DFT results

Q: What does PBEsol give for HfZrS₄ in P2₁/c, No. 14?
A: The min. NN distance for Zr is 2.513 angstrom.

Q: What does r²SCAN give for HZO in C2/m, No. 12?
A: The min. NN distance for Zr is 2.063 angstrom.

Q: What does PBE+D3(BJ) give for ZrS2 in P21/c?
A: The min. NN distance for Zr is 2.503 angstrom.